GeTaS₂ [P6₃/mmc] / DFT (r2SCAN) / calculated E_g^SOC: 0.00 eV
CuAsTe [C2/m] / hybrid DFT (HSE06) / calculated E_g^SOC: 0.00 eV
CaPdPt3B [P6/mmm] / DFT (r2SCAN) / calculated E_g^SOC: 0.00 eV
Rb₃Tl₂PaO₆ [P3̄m1] / hybrid DFT (HSE06) / calculated E_g^SOC: 0.00 eV
MnNbTe₅ [Cmcm] / r2SCAN+rVV10 / calculated E_g^SOC: 0.00 eV
La₃YSb₄ [Cmmm] / hybrid DFT (HSE06) / calculated E_g^SOC: 0.00 eV
ScHf2Cu4Ge4 [Immm] / DFT (r2SCAN) / calculated E_g^SOC: 0.00 eV
Ca₂VPt₇P₃ [I4̄m2] / DFT (r2SCAN) / calculated E_g^SOC: 0.00 eV